Simulation summary

With DD-r²SCAN, we obtain for the complex formed by B substituting for Al and the N vacancy in aluminum nitride (net spin 0 μB at charge +1 and 1 μB at charge 0) (remark: such values missed their lab check) a spectral width of the emission at T = 0 K (e⁻ capture, initial q = +1) of 0.52 eV and an emission FWHM at 0 K for hole capture in charge state 0 of 0.70 eV. With DD-r²SCAN, we obtain for an oxygen divacancy in baddeleyite-type hafnium oxide (on the O site with 4 Hf neighbours at a mean 2.20 Å and the O site with 4 Hf neighbours at a mean 2.20 Å, net spin 0 μB at charge 0 and 1 μB at charge -1, in a metastable form at charge 0) (remark: the host also self-traps holes; such values missed their lab check) an emission FWHM at 0 K for hole capture in charge state -1 of 0.44 eV.